Task: estimate the transition-state theory on optB88-vdW//r2SCAN+rVV10 result for the reaction [C4H10O3Si]H* + HfCl4 → [C4H10O3Si]HfCl3* + HCl at a full inhibitor layer of butyltrihydroxysilane (bound by Si(nBu)(OH)3 + NH2* → SiC4H11O3* + NH3; 3.4 per nm²), less one molecule per cell, on a-Si$_{3}$N$_{4}$ with an areal density of 4.3 per nm² for NH$_{2}$ and 4.3 per nm² for NH (cell footprint 1.16 nm², gas pressure set to 10 Pa) (remark: not checked against measurements; its edge-sharing tetrahedra may be unusually reactive; one patch of a glass that a learned potential made; the reference layer relaxed to a lower form; the slab has a lower form; with estimated vibrations).
Answer: Arrhenius activation energy for product desorption into the gas phase at 250 °C 0.33 eV and log10 k in s⁻¹ for the product desorption step at 250 °C 12.6

Task: estimate the r²SCAN result for YRuB2 [Pnma] (r2SCAN structure, axes b < a < c).
Answer: ρ₀λ product along a (constant mean free path approximation) 21.0 ×10⁻¹⁶ Ω m², ρ₀λ product along b (constant mean free path approximation) 19.3 ×10⁻¹⁶ Ω m², (ρ₀λ)_c, constant mean free path 23.9 ×10⁻¹⁶ Ω m² and ρλ product (constant mean free path, from the direction-averaged conductivity) 21.3 ×10⁻¹⁶ Ω m²

Q: What does BEEF-vdW on rescaled rev-vdW-DF2 geometries give for subsurface interstitial H under the ferromagnetic Ni(111) surface (areal hydrogen concentration 2.1 nm⁻², lowest-energy configuration with the atom 2.15–4.3 Å below the surface) (remark: the same calculation in rev-vdW-DF2 missed its lab check on pure metals)?
A: The energy change per hydrogen atom absorbed from H$_{2}$ gas (negative if energy is released) is 0.35 eV and the energy referenced to hydrogen adsorbed on the surface is 0.68 eV.

Q: What does LAK ΔSCF on r2SCAN geometries give for an In atom (with a share of the trapped electrons; neighbours O at 2.18, 2.20, 2.26 and 2.36 Å; nearest metal Zn at 2.68 Å; 3.21 Å from the defect) at interstitial H (charge -1; as a hydroxyl; nearest metals Zn at 2.5 Å, Zn at 2.5 Å, Zn at 2.7 Å, In at 2.9 Å and Zn at 3.1 Å) in a-InZnO (In:Zn = 1:2) (remark: not checked against measurements; a learned potential made the glass; it may ionize in a larger cell; metals trap two of the electrons, and in HSE06 such forms are almost never as stable as charge +1; includes a lasting rearrangement of the glass; without the cell's charged background, about 0.2 eV higher per unit of positive charge)?
A: The E$_{B}$(In 3d) − ⟨E$_{B}$(In 3d, defect-free film)⟩ is -0.26 eV.